Q: What does GGA-PBEsol give for MoV2Ge6 (C222, No. 21)?
A: The lowest Γ-point phonon frequency excluding acoustic modes (imaginary reported as negative) is 112.0 1/cm.

Task: estimate the GGA-PBEsol result for Au6SrSi (R-3m, No. 166).
Answer: lowest Γ-point phonon frequency excluding acoustic modes (imaginary reported as negative) 32.27 1/cm

Task: estimate the GGA-PBEsol result for InZn2Sr (R3m, No. 160).
Answer: lowest Γ-point phonon frequency excluding acoustic modes (imaginary reported as negative) 69.71 1/cm

Q: What does PET-MAD-S 1.6 (machine-learned potential) give for AlCsTe2 (I4/mcm, No. 140)?
A: The lowest Γ-point phonon frequency excluding acoustic modes (imaginary reported as negative) is 39.06 1/cm.

Q: What does PET-OMat-S (machine-learned potential) give for Mg5AgIn4 (P4/mmm)?
A: The lowest Γ-point phonon frequency excluding acoustic modes (imaginary reported as negative) is 25.76 1/cm.

Q: What does GGA-PBEsol give for Ca3Sr2Ba4 (C2/m, No. 12)?
A: The lowest Γ-point phonon frequency excluding acoustic modes (imaginary reported as negative) is 20.02 1/cm.

Q: What does GGA-PBEsol give for HfCo6Zn5 (Cmmm)?
A: The lowest Γ-point phonon frequency excluding acoustic modes (imaginary reported as negative) is 68.80 1/cm.

Task: estimate the GGA-PBEsol result for PdLaGe2 (Cmcm, No. 63).
Answer: lowest Γ-point phonon frequency excluding acoustic modes (imaginary reported as negative) 56.97 1/cm